Calculated properties

tetragonal WRu4 (I4/m) was studied in PBEsol, where its lowest optical phonon at the zone centre (negative if imaginary) equals 134.6 cm⁻¹.
tetragonal NaLaHf2O6 (P4/mmm) was studied in MACE-MPA-0 (machine-learned potential), where its lowest optical phonon at the zone centre (negative if imaginary) equals -71.83 cm⁻¹.
cubic SrMg2La (Fm-3m) was studied in WC, where its lowest optical phonon at the zone centre (negative if imaginary) equals 106.7 cm⁻¹.
Y2Al3 (Cmcm) was studied in PET-OMat-S (machine-learned potential), where its lowest optical phonon at the zone centre (negative if imaginary) equals 69.28 cm⁻¹.
PdCu2Ag (P4/mmm) was studied in EAM (force field), where its lowest optical phonon at the zone centre (negative if imaginary) equals 110.5 cm⁻¹.
tetragonal MnNi6Zn (P4/mmm) was studied in SevenNet-l3i5 (machine-learned potential), where its lowest optical phonon at the zone centre (negative if imaginary) equals 127.4 cm⁻¹.
rhombohedral MgBeMn2Te4 (R3m) was studied in MACE-MPA-0 (machine-learned potential) (remark: not the ground state), where its lowest optical phonon at the zone centre (negative if imaginary) equals 28.87 cm⁻¹.
hexagonal Ir10CuPd (P-6m2) was studied in MACE-MPA-0 (machine-learned potential), where its lowest optical phonon at the zone centre (negative if imaginary) equals 20.29 cm⁻¹.
Within PET-OMat-S (machine-learned potential), orthorhombic Pt3Te2 (Cmcm) is found to have a lowest optical phonon at the zone centre (negative if imaginary) of -36.92 cm⁻¹.
Within PET-OMat-S (machine-learned potential), trigonal Ni3AgCu4In4 (P3m1) is found to have a lowest optical phonon at the zone centre (negative if imaginary) of 26.98 cm⁻¹.
Within SevenNet-0 (machine-learned potential), orthorhombic Li2CaPH (Cmcm) is found to have a lowest optical phonon at the zone centre (negative if imaginary) of -397.6 cm⁻¹.
tetragonal HfAlGa2 (P4/mmm) was studied in r²SCAN, where its lowest optical phonon at the zone centre (negative if imaginary) equals 104.8 cm⁻¹.